First-principles data

Compound  Space group  Functional  Remark  Enthalpy of formation [eV per atom]
CdZn<sub>2</sub>S<sub>3</sub>  Cc, No. 9  MS-B86bl  doubtful: it includes the strain energy of another functional's geometry  -0.7
Mg<sub>2</sub>B  P-3m1, No. 164  r²SCAN  -  -0.1